Sr$_3$Al$_3$N$_5$ (space group P-1, #2), neutral vacancy on the nitrogen sublattice by r2SCAN -> M$_{tot}$(with vacancy) − M$_{tot}$(pristine) 1 μ_B
ScV$_2$O$_4$ (space group I4$_1$/amd, #141), face: (0 0 1) by a learned potential, on slabs that it relaxed and DFT didn't -> area-weighted surface energy of the Wulff shape (MLIP-relaxed slabs, no DFT relaxation) 1.27 J/m2, relative area of the predominant {hkl} family on the equilibrium crystal shape (ECS), from MLIP-optimized slabs without DFT reoptimization 62 %, flatness of the equilibrium crystal shape from slabs relaxed with a machine-learning potential rather than DFT 1.02, elongation of the Wulff construction from slabs optimized with a machine learning interatomic potential but not with DFT 1, sphericity of the equilibrium crystal shape from slabs relaxed with a machine-learning potential rather than DFT 0.83, proportion of the equilibrium habit covered by {001} faces, based on MLP-relaxed slabs without DFT re-relaxation 32.2 %
Hg$_2$I$_3$Br (space group Cm, #8), (203)-oriented surface by r2SCAN+rVV10 -> E$_{surf}$ 0.22 J/m2
Mg2Sn3O8 (space group P63mc) by HSE06 -> calculated minimum direct band gap 4.03 eV, calculated E$_{gap}$ with SO coupling 4.03 eV, density 5.62 g cm⁻³, decomposition energy ΔE$_d$ (compound minus competing phases) 64 meV per atom
BaGa$_2$As$_2$ (space group P2$_1$/c, #14) by r2SCAN -> density 5.45 g cm⁻³, decomposition energy ΔE$_d$ (compound minus competing phases) -29 meV per atom, E$_{coh}$ 3.50 eV/atom [experiment: BaGa2As2 (phase not stated): density = 5.53 g/cm³ (200 K, calculated from X-ray cell)]
SiTeS (space group P2$_1$/c, #14) by r2SCAN+D4 -> volume per atom 29.6 Å^3/atom
Hf$_2$CuP (space group P2$_1$/m, #11) by r2SCAN (remark: 61% if the elements aren't told apart) -> proportion of the equilibrium particle surface occupied by the dominant facet type 31 %
Ca$_2$Hf$_3$O$_8$ (space group C2/m, #12), interstitial aluminum by r2SCAN, against HSE06's band edges -> donor energy level below the bottom of the conduction band 0.98 eV, defect acceptor level above the valence band edge 5.17 eV, min(E$_T$ − E$_V$, E$_C$ − E$_T$) for the deepest defect level 1.28 eV
HfTi$_2$N (space group C2/m, #12) by r2SCAN -> E$_f$ -1.04 eV/atom
HfAl$_2$Ge (space group I4/mmm, #139) by r2SCAN -> modulus of rigidity 73 GPa, Young's modulus of elasticity 182 GPa
Ac$_4$Pt$_3$Te (space group P6$_3$/mmc, #194) by r2SCAN -> net spin moment 0.00 μ_B/atom
TbDy$_2$Pd (space group Pnma, #62), (010)-oriented surface by PBEsol -> electron work function 2.90 eV
trigonal Al2PrSi2(10-11) (space group P-3m1) by r2SCAN -> electron work function 3.47 eV
zircon-type YAsO$_4$, (100)-oriented surface, atoms: as cut, against: GaAs by r2SCAN -> semilocal IP 8.01 eV, semi-local DFT electron affinity (EA) 3.07 eV
Cd$_3$SiO$_5$ (space group P4/nmm, #129), (101)-oriented surface, atoms: as cut, against: InP by r2SCAN -> semilocal IP 5.61 eV, semi-local DFT electron affinity (EA) 4.05 eV, electron injection barrier from InP (non-hybrid DFT) 0.29 eV, semilocal valence band offset (hole barrier) from InP 0.24 eV, limiting barrier height for carriers from InP without a hybrid functional 0.24 eV
ErPt2Si (space group Pnma) by r2SCAN -> E$_f$ -1.28 eV/atom
CuCdAlS3 (space group C2221), (011) surface by r2SCAN+rVV10 -> semilocal IP 5.52 eV, semi-local DFT electron affinity (EA) 4.00 eV
MoAl$_2$ (space group Fddd, #70), (311)-oriented surface by r2SCAN -> E$_{surf}$ 1.92 J/m2
MgHgSi$_2$As$_4$ (space group I-4, #82) by HSEsol -> calculated minimum direct band gap 1.57 eV, density 5.22 g cm⁻³, decomposition energy ΔE$_d$ (compound minus competing phases) -2 meV per atom
Nb$_3$Ni$_3$Ga$_2$ (space group Cmcm, #63) by r2SCAN -> E$_f$ -0.26 eV/atom
Y3BiS6 (space group P21/m) by r2SCAN -> hole polaron level above the VBM 1.23 eV, self-trapping energy E$_{ST}$ of a hole 0.336 eV
CuPdS$_2$ (space group C2/m, #12) by r2SCAN -> density 5.52 g cm⁻³, decomposition energy ΔE$_d$ (compound minus competing phases) 128 meV per atom, E$_{coh}$ 3.73 eV/atom, electronic density of states at the Fermi level N(E$_F$) 0.09 per eV per atom
CaCu$_2$O$_4$ (space group I4$_1$/a, #88) by r2SCAN -> density 5.02 g cm⁻³, decomposition energy ΔE$_d$ (compound minus competing phases) -73 meV per atom, E$_{coh}$ 4.51 eV/atom
antifluorite Mg$_2$Ge, atoms: as cut by DD-RSH-CAM -> bandgap calculated with the DD-RSH-CAM functional 0.49 eV [experiment: band gap = 0.57 eV]